rev-vdW-DF2 predicts that HfZrMoTe₆ (hafnium zirconium molybdenum telluride) (space group #156) has a mean atomic volume of 29 Å³/atom.
SCAN predicts that the Co-Cu-Al compound CoCuAl₂ (space group #225) (on the lattice of IrCuAl2) has a calculated E_g of 0.0 eV.